According to Boltzmann equation in r2SCAN, SrCaZnP2 in Cmc21 has an off-diagonal fraction κ$_{OD}$/κ$_{L}$ at 300 K (BTE, r2SCAN) of 5.57 %, a κ$_{ph}$ anisotropy ratio (max/min, 300 K, r2SCAN-BTE) of 3.94, a lattice contribution to the thermal conductivity along the least conducting axis at 300 K, calculated by solving the BTE with the r²SCAN functional of 1.05 W/(m·K), an average phonon broadening relative to mode frequency at 300 K from the BTE with the r2SCAN functional of 1.97 %, an orientation-averaged phonon thermal conductivity at 300 K from r²SCAN Boltzmann transport calculations of 2.39 W/(m·K) and a mean phonon thermal conductivity κ$_{ph}$ at 300 K and 50 nm grain size calculated with the r2SCAN functional of 1.6 W/(m·K).

At the r2SCAN+rVV10 level, BeSiS$_{3}$ in I-42d (temperature: 300) shows a lattice thermal conductivity along the most conductive direction at 300 K (BTE, r2SCAN) of 19.25 W/(m·K), an isotopically pure average lattice thermal conductivity at 300 K (r2SCAN, BTE) of 19.66 W/(m·K), a relative weight of four-phonon processes in the scattering of heat-conducting phonons at 300 K (r2SCAN Boltzmann transport) of 5.1 %, a Λ$_{50}$ at 300 K (phonon BTE, r2SCAN) of 101.9 nm, a lattice thermal conductivity κ$_{a}$ at 300 K from r2SCAN BTE calculations of 19.25 W/(m·K) and a lattice thermal conductivity along the b axis at 300 K (BTE, r2SCAN) of 19.25 W/(m·K).

At the r²SCAN level, Fe$_{6}$WO$_{12}$ in R-3 shows a volume of 10 Å³/atom.

According to r2SCAN+rVV10, In$_{4}$ZrTiSe$_{10}$ in P1 has a mass density of 5.52 g cm⁻³, an energy above the lowest-energy combination of other phases of 70 meV/atom and a cohesive energy of 3.92 eV/atom.

At the r²SCAN level, LaPrNiN$_{2}$(210) surface in Pnma (spin-unpolarized) shows a specific surface energy of 0.9 J/m2.

At the r2SCAN+rVV10 level, Li2MgGe2Te4 in R-3m shows a mass density of 5.09 g cm⁻³ and a cohesive energy of 3.13 eV/atom.

According to r²SCAN, La$_{8}$Pt$_{3}$Te$_{5}$ in R-3m has a magnetic moment per atom of 0.0 μ_B/atom.

At the r2SCAN+rVV10 level, Li$_{2}$MgSe$_{2}$ in P-3m1 shows a calculated bandgap of 3.5 eV.